An O atom (neighbours Ga at 1.94 Å (which has 6 O), In at 2.19 Å (5 O), In at 2.22 Å (6 O), In at 2.27 Å (6 O); 2.46 Å from the defect) at interstitial H (charge -1; as H on metal; nearest metals In at 1.7 Å, In at 2.3 Å, Ga at 3.0 Å, In at 3.1 Å and Ga at 3.1 Å) in a-In-Ga-O (cation ratio In:Ga = 1:2) was studied in r²SCAN (remark: not checked against measurements; a learned potential made the glass; usually not the lowest form at this charge; without the cell's charged background, about 0.2 eV higher per unit of positive charge; with the core hole its sign may differ), where its O 1s XPS binding energy shift (initial-state approximation) referenced to the mean of all O sites in the defect-free film equals -0.51 eV and its O 1s binding energy shift in the initial-state approximation, relative to the same atom without the defect equals -0.43 eV.
Within r²SCAN, diffusion of interstitial Sn in Ta4N3 (I4/mmm, #139) (rock-salt (B1) derivative with ordered vacancies) is found to have a Bader atomic charge of tin in the transition-state configuration of -0.76 e, a local magnetic moment on Sn in the transition state of 0 μ_B, a relaxation volume at the saddle point of 29.8 Å^3, a closest Sn-Ta contact in the saddle-point configuration of 2.47 Å and a closest Sn-N contact in the saddle-point configuration of 2.83 Å.
Within rev-vdW-DF2, Co(EtCp)2 adsorbed on Si-terminated CoSi2(111) precovered with 2.0 (EtCp) per nm² (cell cross-section 1.49 nm^2) (remark: the search may have missed a lower arrangement of the layer) is found to have a net atoms-in-molecules (AIM) charge of the adsorbate of 0.34 e, a work-function difference between the surface with and without the adsorbate of -1.10 eV and a maximum harmonic vibrational wavenumber of the adsorbate of 3161 cm⁻¹.
Within DD-r2SCAN, the H interstitial adjacent to N replacing O (H(i)–N(O)) in bixbyite indium(III) oxide (Ia-3, #206) (total magnetic moment 1 μB for q = +1 and 0 μB for q = 0, metastable configuration at q = +1) (remark: one charge is never the lowest (negative U); such values missed their lab check) is found to have a free-to-bound emission linewidth at 0 K (electron capture in charge state +1) of 0.51 eV.
Within r2SCAN + one-dimensional multiphonon theory with HSE06 coupling, Ag replacing Si (AgSi) in beta-silicon carbide (total magnetic moment 3 μB for q = 0 and 2 μB for q = -1) (remark: the spin is unsure; the carrier changes its orbital on the way; from an extrapolated curve; such values missed their lab check badly, and real capture can be far faster) is found to have an electron capture cross section by direct multiphonon emission at 300 K for the defect in charge state 0 of 1e-15 cm².
Within ωB97X-D3(BJ), the gas-phase protolysis BBr2I + HI → BBrI2 + HBr is found to have a length of the newly formed B–I bond in the first product of 2.10 Å, a Mayer bond order of the first product's new boron–iodine bond of 1.35, a Hirshfeld charge of B in the first product of 0.04 e, a newly formed H–Br bond distance in product 2 of 1.42 Å and a MBO of the newly formed H–Br bond in product 2 of 0.99.
Vanadium replacing Zr in baddeleyite (zirconium dioxide) (total magnetic moment 2 μB for q = -1 and 3 μB for q = -2) was studied in HSE06 (remark: such energies were too low in their lab check), where its E_abs for electron photoemission to the conduction band from q = -2 (vertical) equals 1.86 eV.
The band of the Hf-Cl stretch of Cl bonded to Hf (one mode per cell) at the reacting site after the step HfCl4 → HfCl3* + Cl* on uncovered rutile SnO2(110) slab (supercell cross-section 1.3 nm²) was studied in r2SCAN+rVV10 (remark: not checked against measurements; the product may have lower forms), where its IR intensity per cell with the field normal to the surface equals 33 km/mol.
An ordered monolayer of the phosphonic acid C4H11O3P (R-PO(OH)2 → RPO3* + H2, R = butyl) on bare (111)-oriented platinum surface (surface density 5 molecules per nm², 1 in each cell) was studied in BEEF-vdW on rev-vdW-DF2 geometries (remark: not checked against measurements), where its ΔE_rxn per molecule (vs uncoated surface + gas, negative if favourable) equals 0.62 eV and its work function of the surface without the monolayer equals 5.92 eV.
Within RPBE, Ni transport along the Σ9 (221) symmetric [1-10]-tilt grain boundary in face-centered cubic Al (remark: the same calculation in r2SCAN missed its lab check) is found to have an energy of the segregated solute minus that at its most stable site in bulk Al of -0.67 eV.
Within r2SCAN+rVV10, the etch step CHF3(g) → CHF2 (on 1 Al and 1 O) + F (on 1 Al) (CHF3 breaking its C-F bond) on α-Al2O3 (1-102) surface without adsorbates (supercell cross-section 1.22 nm²) (remark: charges from the smooth valence density) is found to have a transition-state Bader charge summed over all atoms of the incoming gas of -0.18 e and a total QTAIM charge of the gas-derived atoms with the reaction products adsorbed of -0.33 e.
Within ωB97M-V//ωB97X-D3(BJ), the product complex of the gas-phase ligand exchange Al(C2H5)2(CH3) + Al(CH3)3 → Al(C2H5)(CH3)2 + Al(C2H5)(CH3)2 (multiplicity = 1) (remark: not checked against measurements) is found to have an enthalpy relative to the separated reactants at 298 K of -88.8 kJ/mol.
Within HSE06 (partly with r2SCAN force constants) + T-matrix and Boltzmann transport, a S substitutional (SGe) in diamond-cubic germanium (Fd-3m, #227) (q = +2, without phonon-carrier scattering) (remark: the same calculation in r2SCAN missed its lab check on dopants that give free carriers; from a small supercell, whose images affect the defect strongly) is found to have a lattice thermal conductivity κL (300 K, 1e17 defects/cm³) of 66.5 W/(m·K), a phononic thermal conductivity at 300 K with 1 × 10¹⁸ defects per cubic centimeter of 66.2 W/(m·K), a lattice thermal conductivity at 300 K for a defect concentration of 1 × 10¹⁹ cm⁻³ of 64.1 W/(m·K), a kph (300 K, defect conc. 1e20 cm⁻³) of 50.6 W/(m·K) and a κL at 300 K with 1 × 10²¹ defects/cm³ of 24.3 W/(m·K).
Within HSE06-D3(BJ) on r2SCAN+rVV10 geometries, parallel bilayer WSi2N4 sliding AbBcBbA BcCaCcB → AbBcBbA CaAbAaC (sites lettered from the bottom, anions in capitals) (1 GPa out-of-plane compression, bottom-to-top site notation, anions capitalized) (remark: not checked against measurements) is found to have a change in electrostatic potential difference across the slab (vacuum above minus vacuum below) of -318.6 mV and a 2D ferroelectric polarization (half the magnitude of the out-of-plane dipole change per area on switching) of 1.410 pC/m.
the reaction Cu(P(CH3)3)(acac)(g) + 2 Al(CH3)3(g) → CuAl(s) + Al(acac)(CH3)2(g) + P(CH3)3(g) + 4 CH3(g) (acac: acetylacetonate) was studied in ωB97M(2) with measured sublimation enthalpies and rev-vdW-DF2's formation energy of the solid (remark: the same calculation in ωB97M-V missed its lab check), where its ΔHr at 298 K equals 4.59 eV.
an O vacancy near the interface of monoclinic-phase HfO2(001) on an amorphous SiO2 layer (m-HfO2 side of interface 2, defect-interface separation 0.8 Å) was studied in r²SCAN (remark: one site in one model; shallow levels aren't counted; a lower state of another sort isn't counted), where its preferred charge state with EF at the top of the valence band of monoclinic HfO2 equals 2 e and its stable charge state at EF = E_CBM of monoclinic HfO2 equals -1 e.
Within spin-polarized r2SCAN+rVV10 on geometries relaxed without spin, a polar Pca2_1 Hf0.5Zr0.5O2(001) slab between the O faces of two RuO2(100) electrodes shorted together (8 cation planes thick, ordered alloy, rutile RuO2 strained to fit the film, abrupt single-domain model, polarization counted from cubic fluorite, with 1/2 O removed and 1/2 N added for each outermost cation at its top interface, polarized toward the top interface) (remark: the same calculation in HSE06 missed its lab check; an electrode reconstructed; the film became distorted at an interface) is found to have a Schottky barrier for electrons ΦBn (P away from the contact) of 3.79 eV, an EC − EF at the interface that the polarisation points towards of 1.90 eV, a depth of the valence-band maximum below the electrode Fermi level (P away from the interface) of 0.82 eV and a hole barrier Φh at the interface with positive bound polarization charge of 2.71 eV.
Within r2SCAN+rVV10, a polar Pca2_1 HfO2(001) slab between the Ti faces of two TiB2(0001) electrodes shorted together (t = 8 cation planes, TiB2 (AlB2 type) strained to film, abrupt, single-domain, P relative to Fm-3m fluorite, planes numbered along +P) (remark: not checked against measurements) is found to have a g(EF) for cation layer 7 of 0.066 per eV per cation and a g(EF) for cation layer 8 of 0.29 per eV per cation.
The ligand transfer F* + SiCl4 → Cl* + SiFCl3, which hands Cl to a top Ga atom (originally bonded to 5 F; already with 1 Cl in place of as many F) on GaF3(01-12) at its fivefold site (2.01 nm^2 surface supercell) was studied in HSE06-D3(BJ)//r2SCAN+rVV10 (remark: r2SCAN+rVV10 missed its lab check on barriers; a higher saddle may lie on the way; other bonds change too; the ligand ends on another atom; the saddle covers only a later part of the step), where its overall energy barrier, desorption included (largest energy rise from any state to any later state) equals 0.14 eV.
An O atom (bonded to 3 In and 1 Zn; to 2 In and 2 Zn without the defect; 1.91 Å from the defect) at an O vacancy holding one H (charge +1; as H on metal; the missing O was bonded to 1 In and 3 Zn; nearest metals Zn at 1.7 Å, In at 1.9 Å, Zn at 2.2 Å, Zn at 2.7 Å and In at 3.3 Å) in a-In-Zn-O (cation ratio In:Zn = 1:2) was studied in r²SCAN (remark: not checked against measurements; a learned potential made the glass; without the cell's charged background, about 0.2 eV higher per unit of positive charge; with the core hole its sign may differ), where its O 1s XPS binding energy shift (initial-state approximation) referenced to the mean of all O sites in the defect-free film equals 0.12 eV and its O 1s binding energy shift in the initial-state approximation, relative to the same atom without the defect equals 0.25 eV.
inward diffusion of B at the Al-terminated NiAl(100) surface (1.5 B atoms/nm², from its most stable site up to 2.15 Å deep to that 2.15 to 4.3 Å deep) was studied in BEEF-vdW on rescaled rev-vdW-DF2 geometries (remark: not checked against measurements; a host atom moved far off its site; metastable, as a structure with a displaced host atom lies lower; run without spin, though it may be magnetic; a lower route may have been missed), where its overall barrier height excluding zero-point energy equals 0.88 eV.
the reaction Ir(EtCp)(cod)* → Ir(cod)* + (EtCp)* on Ir(100) (cod: 1,5-cyclooctadiene) was studied in RPBE//rev-vdW-DF2 (remark: DFT didn't follow the whole path; the reactant is unbound in this method, so this means little), where its reaction barrier measured from the adsorbed reactant equals 0.26 eV.
Ar migration by the interstitial mechanism in Ru (P63/mmc) was studied in RPBE on rescaled r2SCAN geometries (remark: not checked against measurements; the small cell strains the interstitial, raising its energy; the small cell strains the saddle, raising its energy), where its migration barrier for 3D diffusion without ZPE correction equals 0.95 eV and its 3D diffusion barrier with r2SCAN zero-point correction equals 0.92 eV.
Within r²SCAN, N_i point defect near the SiO2-on-Si3N4 interface (located 1.1 Å inside the amorphous SiO2 layer from interface 2, coordinated by 1 N + 1 Si at charge +1 and by 3 Si at charge -3) (remark: one site in one model; a metastable level in HSE06; includes a wider rearrangement of the stack; the defect moves or rebonds away from this site; not converged with the cell's size; an unsure charge correction; the same calculation in HSE06 missed its lab check) is found to have a (-2/-3) charge transition level above the VBM of amorphous Si3N4 of 1.65 eV.